Simulation summary

Calculations on B$_{2}$NP (#187) (at 4.5 GPa) with r2SCAN+rVV10 yield a unit-cell edge length a of 2.891 angstrom, a c of 6.528 angstrom, a crystallographic density D$_{x}$ of 2.340 g cm⁻³, an average nearest-neighbor distance of 1.669 angstrom, a shortest N–neighbor distance in the first coordination shell of 1.669 angstrom and a maximum first-shell bond length around nitrogen of 1.669 angstrom.
With DFT (PBEsol), we obtain for Al$_{5}$P$_{4}$As (#44) (-3% uniaxial strain along [100]) a unit-cell edge length a of 3.783 angstrom, a b-axis lattice constant of 19.51 angstrom, a c of 5.588 angstrom, a crystallographic density D$_{x}$ of 2.688 g cm⁻³, an average nearest-neighbor distance of 2.363 angstrom and a shortest As–neighbor distance in the first coordination shell of 2.415 angstrom.
With DFT (PBE), we obtain for Cd$_{2}$SeTe (#160) a unit-cell edge length a of 4.536 angstrom, a c of 44.39 angstrom, a crystallographic density D$_{x}$ of 5.434 g cm⁻³, an average nearest-neighbor distance of 2.745 angstrom, a shortest Cd–neighbor distance in the first coordination shell of 2.682 angstrom and a maximum first-shell bond length around cadmium of 2.863 angstrom.
With DFT (PBEsol), we obtain for Ge3Hf3N8 (P-6) (-2% biaxial strain in the (0001) plane) a unit-cell edge length a of 8.344 angstrom, a c of 3.291 angstrom, a crystallographic density D$_{x}$ of 7.241 g cm⁻³, an average nearest-neighbor distance of 1.892 angstrom, a shortest Hf–neighbor distance in the first coordination shell of 1.990 angstrom and a maximum first-shell bond length around hafnium of 2.077 angstrom.